With r²SCAN, we obtain for Pt3ZnO6 (Cmmm) (+1.5% uniaxial strain along [100], other dimensions held) an energy relative to the unstrained cell of 2.608 meV/atom and a uniaxial stress, positive in tension of 5.203 GPa.

Calculations on Hf2AuCuSi4 (P-4m2) (+1.6% biaxial strain in the (110) plane, other dimensions held) with PET-MAD-S 1.6 (machine-learned potential) yield an energy relative to the unstrained cell of 7.214 meV/atom and a mean in-plane stress, positive in tension of 4.440 GPa.